cation-codoped polar orthorhombic Hf0.5Zr0.5O2 containing Sc (3.12% of cation sites) and P (3.12% of cation sites) (σ = 0, single SQS configuration, Hf15Zr15ScPO64) was studied in PBEsol (remark: not checked against measurements), where its unit-cell parameter a equals 5.249 Å, its b-axis length equals 5.032 Å and its lattice constant c equals 5.063 Å.

Al0.75Sc0.25N (wurtzite), La content 8.33% of cation sites ((0001) film, εxx = εyy = +1%, single SQS cell (Al32Sc12La4N48)) was studied in LDA (remark: not checked against measurements), where its unit-cell parameter a equals 3.304 Å and its lattice constant c equals 4.968 Å.

halite-type GaN with yttrium replacing 8.33% of the host cations (σ = 0, single SQS configuration, Ga44Y4N48) was studied in PBEsol (remark: not checked against measurements), where its unit-cell parameter a equals 4.289 Å.

Ca and Hf co-doped wurtzite GaN (12.5% and 12.5% of cation sites, respectively) (σ = 0, single SQS configuration, Ga36Ca6Hf6N48) was studied in r2SCAN (remark: not checked against measurements), where its unit-cell parameter a equals 3.317 Å and its lattice constant c equals 5.263 Å.